Computed values

## hexagonal NbSi$_{2}$ (P6$_{2}$22), diffusion of interstitial Co
optB86b-vdW on r2SCAN geometries results
transition-state cobalt magnetic moment: 0 Bohr magnetons

## cubic Ni$_{3}$Si (Pm$\bar{3}$m), vacancy-mediated migration of Co, substituting for Ni, as a complex with a vacant Ni site
RPBE on r2SCAN geometries results
transition-state cobalt magnetic moment: 0.85 Bohr magnetons